Density, by material and method

LiH2PO4 (Pna21)
- experiment: 2.03 g/cm³
- calculated, r²SCAN+rVV10: 2.17 g/cm³
- calculated, r2SCAN meta-GGA: 2.12 g/cm³

UBe13 (Fm-3c)
- experiment: 4.4 g/cm³
- experiment: 4.38 g/cm³ (cubic)
- experiment: 4.373 g/cm³ (cubic)
- calculated, r2SCAN meta-GGA: 4.41 g/cm³

HfBe13 (Fm-3c)
- experiment: 3.93 g/cm³ (X-ray)
- calculated, r2SCAN meta-GGA: 3.99 g/cm³

B2 TiNi (Pm-3m)
- experiment: 6.5 g/cm³ (β)
- experiment: 6.45 g/cm³ (high-temperature phase, Nitinol, near-equiatomic)
- calculated, DFT (PBE): 6.491 g/cm³
- calculated, r2SCAN meta-GGA: 6.63 g/cm³
- calculated, DFT (PBEsol): 6.764 g/cm³

CuCl (F-43m)
- experiment: 4.134 g/cm³ (nantokite, X-ray density)
- experiment: 4139 kg/m³, or 4.139 g/cm³
- calculated, B3LYP: 3.86 g/cm³

delafossite AgFeO2 (R-3m)
- experiment: 6.39 g/cm³ (delafossite, single crystal, Berman balance in toluene)
- calculated, DFT (PBE): 6.42 g/cm³
- calculated, r²SCAN+U: 6.51 g/cm³
- calculated, HSE06 hybrid DFT: 6.51 g/cm³
- calculated, r²SCANh: 6.58 g/cm³
- calculated, r2SCAN meta-GGA: 6.57 g/cm³

Na2ZnSi3O8 (P21)
- experiment: 2.94 g/cm³ (monoclinic, single crystal)
- calculated, HSE06 hybrid DFT: 2.97 g/cm³
- calculated, r2SCAN meta-GGA: 3.04 g/cm³

AlB2-type MgB2 (P6/mmm)
- experiment: 2.57 g/cm³
- calculated, DFT (PBEsol): 2.681 g/cm³
- calculated, r2SCAN meta-GGA: 2.662 g/cm³
- calculated, r²SCAN+rVV10: 2.67 g/cm³
- calculated, DFT (PBE): 2.646 g/cm³
- calculated, DFT-LDA: 2.753 g/cm³

Sr2Nb2O7 (Cmc21)
- experiment: 5.1 g/cm³ (X-ray density)
- calculated, r²SCANh: 5.18 g/cm³
- calculated, DFT-LDA: 5.38 g/cm³
- calculated, r2SCAN meta-GGA: 5.15 g/cm³
- calculated, DFT (PBEsol): 5.201 g/cm³
- calculated, HSE06 hybrid DFT: 5.15 g/cm³

Sm2Si2O7 (P21/c)
- experiment: 5.2 g/cm³ (monoclinic)
- experiment: 5.11 g/cm³ (type G (pseudo-orthorhombic, P21/n), powder, 293 K, pycnometer)
- calculated, r2SCAN meta-GGA: 5.89 g/cm³

AgIO4 (I41/a)
- experiment: 5.57 g/cm³
- experiment: 5.68 g/cm³ (tetragonal)
- calculated, r²SCAN+rVV10: 5.99 g/cm³
- calculated, r2SCAN meta-GGA: 5.82 g/cm³
- calculated, r²SCAN+D4: 5.92 g/cm³
- calculated, DFT (PBEsol): 6.051 g/cm³

Ca3Al2P4 (C2/c)
- experiment: 2.474 g/cm³ (monoclinic, 200 K, calculated from X-ray cell)
- calculated, r²SCAN+rVV10: 2.49 g/cm³
- calculated, r2SCAN meta-GGA: 2.47 g/cm³
- calculated, HSE06 hybrid DFT: 2.47 g/cm³